Calculated properties

According to r²SCAN shifted to the HSE06 gap, AgSmS2 (P43212) has a long-wavelength refractive index of 2.49, an ε_inf of 6.22, a n at 589 nm of 2.67, a long-wavelength Δn of 0.031, a double refraction for 589 nm light of 0.033 and an Abbe number of 11.
At the r²SCAN+U+rVV10 shifted to the HSE06 gap level, Tl5CrBr8 (Cmmm) shows a long-wavelength refractive index of 2.02, an ε_inf of 4.07, a n at 589 nm of 2.12, a long-wavelength Δn of 0.047, a double refraction for 589 nm light of 0.059 and a direct absorption onset at α = 1 μm⁻¹ of 2.65 eV.